DFT results

We ran HSE06 hybrid DFT on BaAuZnIn (R3m) and found that its softest optical mode frequency at q = 0 (negative if unstable) is 57.48 cm-1. When rhombohedral CsWBr6 (cesium tungsten bromide) (#166) (+4.5% biaxial strain parallel to (0001), zero out-of-plane strain) is calculated with HSE06 hybrid DFT (remark: without LO-TO splitting), the highest optical phonon frequency at Γ is 230 cm-1. We ran r2SCAN+rVV10 on trigonal NbSSe3Sn (#156) (remark: without LO-TO splitting) and found that its highest optical phonon frequency at Γ is 332 cm-1. When tetragonal Ni2Cu2Al intermetallic (#139) (-2% equibiaxial strain in (001)) is calculated with r2SCAN+rVV10, the average volume per atom is 11.2 Å^3/atom. We ran HISS on tetragonal AcCuOTe (#129) (remark: without LO-TO splitting) and found that its highest optical phonon frequency at Γ is 421 cm-1. We ran HSE06 hybrid DFT on cubic MnRhTe (manganese rhodium telluride) (#216) and found that its enthalpy of formation is -0.62 eV/atom. We ran DFT-LDA on BaPd4O8 (R-3m) (on the lattice of BaNi4O8) (remark: doubtful: a missing or small moment may come from starting with too little spin, or none) and found that its mean density of states in a window of roughly ±0.4 eV centred on EF is 0.592 states/eV per atom. We ran mBEEF on La4RuZn (Cmmm) and found that its mean density of states in a window of roughly ±0.2 eV centred on EF is 1.403 states/eV per atom.